Computed values

glassy InGaZnO4, Zn atom (bonded to 4 O; 2.96 Å from the defect) at an O vacancy holding one H (charge -1; as H on metal; the missing O was bonded to 1 Ga and 2 Zn; nearest metals Ga at 1.8 Å, Zn at 2.1 Å, In at 2.5 Å, Zn at 3.0 Å and Zn at 3.4 Å) by DFT (r2SCAN) (remark: not checked against measurements; a learned potential made the glass; metals trap two of the electrons, and in HSE06 such forms are almost never as stable as charge +1; includes a lasting rearrangement of the glass; without the cell's charged background, about 0.2 eV higher per unit of positive charge; with the core hole its sign may differ) -> initial-state contribution to the Zn 1s binding energy shift from the average over Zn atoms in the defect-free film 0.63 eV, Zn 1s binding energy shift in the initial-state approximation, relative to the same atom without the defect 0.73 eV
a-InGaZnO (In:Ga:Zn = 1:1:4), Zn atom (bonded to 4 O; 2.51 Å from the defect) at interstitial H (charge +1; as a hydroxyl; nearest metals Zn at 2.5 Å, In at 2.6 Å, Ga at 2.7 Å, In at 2.8 Å and Zn at 2.9 Å) by DFT (r2SCAN) (remark: not checked against measurements; a learned potential made the glass; without the cell's charged background, about 0.2 eV higher per unit of positive charge; with the core hole its sign may differ) -> initial-state contribution to the Zn 1s binding energy shift from the average over Zn atoms in the defect-free film 0.01 eV, Zn 1s binding energy shift in the initial-state approximation, relative to the same atom without the defect -0.16 eV
amorphous In-Ga-Zn oxide (In:Ga:Zn = 3:2:1), Zn atom (bonded to 5 O; 3.62 Å from the defect) at interstitial H (charge -1; as H on metal; nearest metals In at 1.9 Å, In at 2.0 Å, Ga at 2.8 Å, Ga at 3.0 Å and In at 3.5 Å) by DFT (r2SCAN) (remark: not checked against measurements; a learned potential made the glass; the structure isn't a minimum in HSE06; usually not the lowest form at this charge; without the cell's charged background, about 0.2 eV higher per unit of positive charge; with the core hole its sign may differ) -> initial-state contribution to the Zn 1s binding energy shift from the average over Zn atoms in the defect-free film 0.16 eV, Zn 1s binding energy shift in the initial-state approximation, relative to the same atom without the defect 0.11 eV
In-Zn-O in the amorphous phase (In:Zn at. ratio 1:3), Zn atom (bonded to 4 O; to 5 O without the defect; 3.30 Å from the defect) at interstitial H (charge -1; as a hydroxyl; nearest metals Zn at 2.4 Å, Zn at 2.5 Å, Zn at 2.6 Å, Zn at 2.6 Å and Zn at 2.7 Å) by DFT (r2SCAN) (remark: not checked against measurements; a learned potential made the glass; it may ionize in a larger cell; metals trap two of the electrons, and in HSE06 such forms are almost never as stable as charge +1; without the cell's charged background, about 0.2 eV higher per unit of positive charge; with the core hole its sign may differ) -> initial-state contribution to the Zn 1s binding energy shift from the average over Zn atoms in the defect-free film 0.26 eV, Zn 1s binding energy shift in the initial-state approximation, relative to the same atom without the defect -0.07 eV
In-Zn-O in the amorphous phase (In:Zn at. ratio 1:1), Zn atom (bonded to 4 O; 2.87 Å from the defect) at an O vacancy (charge +2; the missing O was bonded to 2 In and 1 Zn; nearest metals In at 2.1 Å, Zn at 2.2 Å, In at 2.3 Å, Zn at 2.9 Å and In at 2.9 Å) by DFT (r2SCAN) (remark: not checked against measurements; a learned potential made the glass; without the cell's charged background, about 0.2 eV higher per unit of positive charge; with the core hole its sign may differ) -> initial-state contribution to the Zn 1s binding energy shift from the average over Zn atoms in the defect-free film -0.05 eV, Zn 1s binding energy shift in the initial-state approximation, relative to the same atom without the defect 0.27 eV
amorphous Ga-Zn oxide (Ga:Zn = 1:5), Zn atom (neighbours O at 1.91, 1.97, 2.00 and 2.13 Å; nearest metal Ga at 2.74 Å; 2.55 Å from the defect) at interstitial H (charge +1; as a hydroxyl; nearest metals Zn at 2.4 Å, Zn at 2.5 Å, Zn at 2.5 Å, Zn at 2.6 Å and Zn at 2.6 Å) by DFT (r2SCAN) (remark: not checked against measurements; a learned potential made the glass; without the cell's charged background, about 0.2 eV higher per unit of positive charge; with the core hole its sign may differ) -> initial-state contribution to the Zn 1s binding energy shift from the average over Zn atoms in the defect-free film 0.15 eV, Zn 1s binding energy shift in the initial-state approximation, relative to the same atom without the defect 0.54 eV
a-InGaZnO (In:Ga:Zn = 4:2:3), Zn atom (bonded to 4 O; to 5 O without the defect; 2.37 Å from the defect) at an O vacancy holding two H (charge +2; as one H on metal and a hydroxyl; the missing O was bonded to 1 In, 1 Ga and 2 Zn; nearest metals Ga at 1.8 Å, Zn at 2.1 Å, In at 2.5 Å, Zn at 2.9 Å and Zn at 3.5 Å) by DFT (r2SCAN) (remark: not checked against measurements; a learned potential made the glass; without the cell's charged background, about 0.2 eV higher per unit of positive charge; with the core hole its sign may differ) -> initial-state contribution to the Zn 1s binding energy shift from the average over Zn atoms in the defect-free film 0.33 eV, Zn 1s binding energy shift in the initial-state approximation, relative to the same atom without the defect 0.46 eV
amorphous In-Ga-Zn oxide (In:Ga:Zn = 1:3:6), Zn atom (neighbours O at 1.96, 1.98, 2.01 and 2.05 Å; nearest metal Zn at 3.05 Å; 2.05 Å from the defect) at an O vacancy (charge +2; the missing O was bonded to 1 Ga and 3 Zn; nearest metals Zn at 2.1 Å, Zn at 2.4 Å, Ga at 2.5 Å, Ga at 2.9 Å and Zn at 3.2 Å) by DFT (r2SCAN) (remark: not checked against measurements; a learned potential made the glass; the structure isn't a minimum in HSE06; includes a lasting rearrangement of the glass; without the cell's charged background, about 0.2 eV higher per unit of positive charge; with the core hole its sign may differ) -> initial-state contribution to the Zn 1s binding energy shift from the average over Zn atoms in the defect-free film 0.02 eV, Zn 1s binding energy shift in the initial-state approximation, relative to the same atom without the defect -0.59 eV
amorphous In-Ga-Zn oxide (In:Ga:Zn = 2:1:3), Zn atom (with a share of the trapped electrons; neighbours O at 1.93, 2.03 and 2.17 Å; nearest metal Zn at 2.41 Å; 2.7 Å from the defect) at interstitial H (charge -1; as a hydroxyl; nearest metals Zn at 2.3 Å, Zn at 2.4 Å, Zn at 2.5 Å, In at 2.5 Å and Zn at 2.7 Å) by DFT (r2SCAN) (remark: not checked against measurements; a learned potential made the glass; it may ionize in a larger cell; metals trap two of the electrons, and in HSE06 such forms are almost never as stable as charge +1; includes a lasting rearrangement of the glass; without the cell's charged background, about 0.2 eV higher per unit of positive charge; with the core hole its sign may differ) -> initial-state contribution to the Zn 1s binding energy shift from the average over Zn atoms in the defect-free film 0.74 eV, Zn 1s binding energy shift in the initial-state approximation, relative to the same atom without the defect 0.45 eV
a-InGaZnO (In:Ga:Zn = 1:3:2), Zn atom (bonded to 4 O; 3.62 Å from the defect) at an O vacancy holding one H (charge +1; as H on metal; the missing O was bonded to 1 In, 1 Ga and 2 Zn; nearest metals Ga at 1.8 Å, Zn at 1.9 Å, In at 2.4 Å, Zn at 2.6 Å and Ga at 3.6 Å) by DFT (r2SCAN) (remark: not checked against measurements; a learned potential made the glass; without the cell's charged background, about 0.2 eV higher per unit of positive charge; with the core hole its sign may differ) -> initial-state contribution to the Zn 1s binding energy shift from the average over Zn atoms in the defect-free film 0.24 eV, Zn 1s binding energy shift in the initial-state approximation, relative to the same atom without the defect 0.11 eV
a-InGaZnO (In:Ga:Zn = 3:1:2), Zn atom (bonded to 4 O; 3.30 Å from the defect) at an O vacancy holding one H (charge +1; as H on metal; the missing O was bonded to 3 In and 1 Zn; nearest metals Zn at 2.0 Å, In at 2.2 Å, In at 2.5 Å, In at 2.5 Å and In at 3.6 Å) by DFT (r2SCAN) (remark: not checked against measurements; a learned potential made the glass; without the cell's charged background, about 0.2 eV higher per unit of positive charge; with the core hole its sign may differ) -> initial-state contribution to the Zn 1s binding energy shift from the average over Zn atoms in the defect-free film 0.15 eV, Zn 1s binding energy shift in the initial-state approximation, relative to the same atom without the defect 0.06 eV
amorphous In-Ga-Zn oxide (In:Ga:Zn = 5:1:6), Zn atom (bonded to 4 O; 3.05 Å from the defect) at interstitial H (charge -1; as H on metal; nearest metals Zn at 1.7 Å, Zn at 1.8 Å, Zn at 2.7 Å, Zn at 3.1 Å and Zn at 3.2 Å) by DFT (r2SCAN) (remark: not checked against measurements; a learned potential made the glass; usually not the lowest form at this charge; without the cell's charged background, about 0.2 eV higher per unit of positive charge; with the core hole its sign may differ) -> initial-state contribution to the Zn 1s binding energy shift from the average over Zn atoms in the defect-free film 0.28 eV, Zn 1s binding energy shift in the initial-state approximation, relative to the same atom without the defect 0.07 eV
Ga-Zn-O in the amorphous phase (Ga:Zn at. ratio 1:2), Zn atom (bonded to 4 O; 2.48 Å from the defect) at interstitial H (charge +1; as a hydroxyl; nearest metals Zn at 2.5 Å, Zn at 2.7 Å, Zn at 2.8 Å, Ga at 2.8 Å and Ga at 3.1 Å) by DFT (r2SCAN) (remark: not checked against measurements; a learned potential made the glass; includes a lasting rearrangement of the glass; without the cell's charged background, about 0.2 eV higher per unit of positive charge; with the core hole its sign may differ) -> initial-state contribution to the Zn 1s binding energy shift from the average over Zn atoms in the defect-free film -0.18 eV, Zn 1s binding energy shift in the initial-state approximation, relative to the same atom without the defect -0.14 eV
a-InGaZnO (In:Ga:Zn = 5:1:3), Zn atom (bonded to 4 O; 3.40 Å from the defect) at an O vacancy (charge +2; the missing O was bonded to 1 Ga and 2 Zn; nearest metals Zn at 2.4 Å, Ga at 2.5 Å, Zn at 2.7 Å, Zn at 3.0 Å and Zn at 3.4 Å) by DFT (r2SCAN) (remark: not checked against measurements; a learned potential made the glass; includes a lasting rearrangement of the glass; without the cell's charged background, about 0.2 eV higher per unit of positive charge; with the core hole its sign may differ) -> initial-state contribution to the Zn 1s binding energy shift from the average over Zn atoms in the defect-free film 0.01 eV, Zn 1s binding energy shift in the initial-state approximation, relative to the same atom without the defect -0.17 eV